{"compound": "aqueous oxidation of the Si-Si bond of Si(OH)3-SiH2PH2 (a cluster model of phosphorus-doped silicon) by H2O2", "system": "explicit solvation by 3 extra waters, 1 molar etchant, oxidation in more than one elementary step", "method": "ωB97M-V/SMD//B3LYP-D4", "remark": "this method missed its lab check", "gas-phase electronic energy component of the Gibbs free energy of activation at 25 °C [kJ/mol]": -38.8, "implicit-solvent correction to the activation free energy at 25 °C [kJ/mol]": 83.7, "ZPE correction to the activation free energy at 25 °C [kJ/mol]": 3.8, "thermal enthalpy part of the Gibbs energy barrier at 25 °C [kJ/mol]": -3.6, "entropy term (-TΔS) of the free energy barrier at 25 °C [kJ/mol]": 59.4}
{"compound": "hafnon (HfSiO4)", "system": "substitutional P on the Si site adjacent to substitutional N on the O site, charge -1, spin 1/2, about C1 symmetry, nucleus: Hf with 8 O at 2.17 to 2.30 Å, with the most spin", "method": "PBEsol on HSE06 geometries", "remark": "hardly checked against measurements for such a metal; this charge is never the stable one; not a gapped ground state in this method; the orbital term is left out, and may be large; the isotropic part lacks core polarization", "isotropic hyperfine coupling constant of ¹⁷⁷Hf [MHz]": -56.6, "axial part (A∥ − A_iso)/2 of the ¹⁷⁷Hf hyperfine tensor [MHz]": -13.0}
{"compound": "amorphous SiO2 with a surface OH density of 4.1 nm⁻²", "system": "reaction O-H* + O-Ti(OEt)3* → (O)2Ti(OEt)2* + EtOH (later ligand exchange; following O-H* + Ti(OEt)4 → O-Ti(OEt)3* + EtOH; the grafted Ti is bonded to one O of the surface), 1.45 nm² supercell", "method": "transition-state theory on RPBE//r2SCAN+rVV10", "remark": "r2SCAN+rVV10 missed its lab check on barriers; may be largely strain; one patch of a glass that a learned potential made", "base-10 logarithm of the rate constant in s⁻¹ for crossing the activation barrier at 100 °C": -1.8, "base-10 logarithm of the rate constant in s⁻¹ for crossing the activation barrier at 200 °C": 1.2, "base-10 logarithm of the rate constant in s⁻¹ for crossing the activation barrier at 300 °C": 3.1, "base-10 logarithm of the rate constant in s⁻¹ for crossing the activation barrier at 400 °C": 4.4}
{"compound": "wurtzite AlN", "space_group": "P63mc", "system": "C on N's site next to Ga on Al's site, in its lowest form at each charge", "method": "DFT (r2SCAN)", "remark": "not checked against measurements", "lowest principal value of the force dipole tensor at defect charge q = 0 (positive when it dilates the crystal) [eV]": 3.8, "middle principal value of the elastic dipole tensor Pij at q = 0 (positive = expands the crystal) [eV]": 8.9, "elastic dipole tensor, max. principal value (q = 0, > 0 for expansion) [eV]": 9.6}
{"compound": "amorphous gallium-zinc oxide (2:1 Ga:Zn)", "system": "Ga atom (bonded to 4 O; 3.80 Å from the defect) at an O vacancy (charge 0; the missing O was bonded to 2 Ga and 1 Zn; nearest metals Zn at 1.6 Å, Ga at 1.7 Å, Ga at 2.4 Å, Ga at 3.1 Å and Ga at 3.2 Å)", "method": "HSE06 on r2SCAN geometries", "remark": "such values missed their lab check; a learned potential made the glass", "C_Q (e²qQ/h) of ⁷¹Ga [MHz]": -7.7}
{"compound": "H-covered Ru(0001) (θ = 1 ML, fcc sites)", "system": "Hf atom (in C12H33HfN4, which has no bond to the surface; bonded to 4 N) of reacted Hf(NEtMe)4 (turned into C12H33HfN4 (with H from the slab, with no bond to the surface)), surface coverage 0.63 nm⁻²", "method": "PBEsol ΔSCF on r2SCAN+rVV10 geometries", "remark": "its lab check passed, but had no case like this; its calibration, in a metal, may not carry over; other products may be lower; a charge-transfer final state, so the main line may lie higher; less sure for a transition metal in a compound", "binding energy of the Hf 4f7/2 photoemission line (zero at the Fermi level, calibrated using one measured line) [eV]": 15.91}
{"compound": "tetragonal SrTiO3", "space_group": "I4/mcm", "system": "Cr on Ti's site, charge -1, spin 3/2, about C1 symmetry, nucleus: Ti with 6 O at 1.91 to 2.02 Å, 3.88 Å from the atom with the most spin, mean of 3 alike", "method": "hybrid DFT (HSE06)", "remark": "hardly checked against measurements for such a metal; some of the distortion may be the host's own; its structure isn't quite that of the measured centre", "⁴⁷Ti hyperfine matrix eigenvalue with the smallest absolute value [MHz]": 0.82, "⁴⁷Ti principal hyperfine coupling constant (intermediate in magnitude) [MHz]": 0.87, "principal titanium-47 hyperfine parameter of greatest magnitude [MHz]": 0.89, "core-polarization (CP) term of the ⁴⁷Ti contact hyperfine interaction [MHz]": 0.17}
{"compound": "amine-functionalized monoclinic HfO2(001) bearing 3.8 bridging NH2 and 3.8 bridging OH groups per square nanometer", "system": "F atom (in F5W; bonded to W; accepting an H bond from N, accepting an H bond from O; one of 4 alike) of reacted WF6 (split into F5H2NW (with NH2 from the slab, on Hf and O) and F (on Hf)), surface coverage 0.95 nm⁻²", "method": "HSE06 ΔSCF on r2SCAN+rVV10 geometries", "remark": "its lab check passed, but had no case like this; the surface is metastable, as it has a lower form; other products may be lower", "F 1s core-level binding energy (CLBE, from the surface's pre-adsorption vacuum level, aligned to one measured peak) [eV]": 689.76}
{"compound": "wurtzite GaN", "space_group": "P63mc", "system": "As on N's site next to a vacancy of N, net spin 0 μB at charge +3 and 1 μB at charge +2, in a metastable form at charge +2", "method": "r2SCAN + one-dimensional multiphonon theory with HSE06 coupling", "remark": "one charge is never the lowest (negative U); one charge would lose its carrier to a band; other routes probably dominate; such values missed their lab check badly, and real capture can be far faster", "σn (direct multiphonon, 300 K, q = +3) [cm²]": 4.5e-20}
{"compound": "amorphous Ga2O3", "system": "O atom (bonded to 3 Ga; 3.24 Å from the defect) at an O vacancy holding two H (charge +2; as one H on metal and a hydroxyl; the missing O was bonded to 3 Ga; nearest metals Ga at 1.8 Å, Ga at 1.8 Å, Ga at 2.3 Å, Ga at 2.9 Å and Ga at 3.3 Å)", "method": "DFT (r2SCAN)", "remark": "not checked against measurements; a learned potential made the glass; without the cell's charged background, about 0.2 eV higher per unit of positive charge; with the core hole its sign may differ", "initial-state O 1s core-level binding energy shift relative to the O average in the defect-free film [eV]": 0.34, "initial-state O 1s core-level binding energy shift relative to the same atom in the defect-free structure [eV]": -0.12}
{"compound": "amorphous indium-gallium oxide (3:1 In:Ga)", "system": "O atom (neighbours Ga at 1.85 Å (which has 4 O), In at 2.14 Å (5 O), In at 2.18 Å (5 O); 2.61 Å from the defect) at an O vacancy (charge 0; the missing O was bonded to 3 In and 1 Ga; nearest metals In at 1.5 Å, In at 2.4 Å, Ga at 2.5 Å, In at 2.6 Å and In at 2.8 Å), 1 eV broadening applied, energy calibrant: measured ZnO peak", "method": "LAK with a full core hole on r2SCAN geometries", "remark": "such values missed their lab check; a learned potential made the glass; it may ionize in a larger cell; includes a lasting rearrangement of the glass", "leading-edge position of the O K-edge XAS at σ_abs = 0.25 Mb [eV]": 531.50, "normalized first moment of the O K-edge XAS spectrum over 528–548 eV [eV]": 538.30, "photon energy of the 1st of 3 absorption maxima at the oxygen K edge [eV]": 533.0, "O K-edge absorption peak energy (2nd of 3 peaks) [eV]": 536.4, "O K-edge absorption peak energy (3rd of 3 peaks) [eV]": 547.2}
{"compound": "Hf0.5Zr0.5O2/SiO2 bilayer on (001) silicon", "system": "Si atom (bonded to 3 Si at 2.39 to 2.44 Å; 0.0 Å from the defect's centre; 0.2 Å into the Si from the Si/SiO2 interface at the channel's upper face) at a Si dangling bond (backed by three Si) (charge -1; 0.2 Å into the Si from the Si/SiO2 interface at the channel's upper face) in a stack", "method": "HSE06 ΔSCF", "remark": "atoms' shifts narrowly missed their lab check; one small model of the interface; the frozen core made Si's shifts 12% too large in test molecules", "ΔBE(Si 2p) vs. the interior mean of defect-free Si [eV]": -1.25}
{"compound": "La2O3 glass", "system": "reaction La-O + NH3 → La-NH2 + H-O of one molecule with one La-O bond, one representative bond of length 2.36 Å between the attacked La (bound to 6 O) and the departing O (bound to 4 La, at 100°, 120° and 133° to the bond)", "method": "r2SCAN+rVV10", "remark": "a learned potential made the glass; other bonds change too", "change in zero-point energy on forming the prereaction complex from the gas-phase molecule and the empty glass [eV]": 0.11}
{"compound": "clean CoSi2(111) with the surface stacking sequence Si/Co/Si", "system": "C atom (in CH3; bonded to 3 H, and to Si of the surface) of reacted InMe3 (split into CH3In (on Co and Si), CH3 (on Co and Si) and CH3 (on Si)), surface coverage 0.91 nm⁻²", "method": "r2SCAN ΔSCF on r2SCAN+rVV10 geometries", "remark": "not checked against measurements; other products may be lower", "ΔBE(C 1s) vs. C bonded to 3 H and In in InMe3(g) (adsorbate-free surface work function added) [eV]": -0.63, "initial-state part of the C 1s shift (relative to C bonded to 3 H and In in gaseous InMe3, after adding the adsorbate-free surface's work function) [eV]": 1.45, "final-state (screening) part of the C 1s shift (relative to C bonded to 3 H and In in gaseous InMe3, after adding the adsorbate-free surface's work function) [eV]": -2.08}
{"compound": "protonolysis reaction SiH3N(CH3)2(g) + (CH3)2NNH2(g) → SiH3NHN(CH3)2(g) + HN(CH3)2(g)", "method": "CCSD(T)//ωB97X-D3(BJ)", "ΔHr(T = 298 K) [kJ/mol]": -1.2}
{"compound": "amorphous In-Ga oxide (In:Ga = 1:2)", "system": "O atom (bonded to 1 In and 2 Ga; 2.91 Å from the defect) at an O vacancy with one H 3.4 Å away (charge +1; as H on metal; the missing O was bonded to 1 In and 3 Ga; the metals nearest to the vacant site are Ga at 1.8 Å, Ga at 2.0 Å, Ga at 2.2 Å, In at 2.7 Å and Ga at 3.3 Å)", "method": "DFT (r2SCAN)", "remark": "not checked against measurements; a learned potential made the glass; without the cell's charged background, about 0.2 eV higher per unit of positive charge; with the core hole its sign may differ", "initial-state O 1s core-level binding energy shift relative to the O average in the defect-free film [eV]": 0.08, "initial-state O 1s core-level binding energy shift relative to the same atom in the defect-free structure [eV]": 0.38}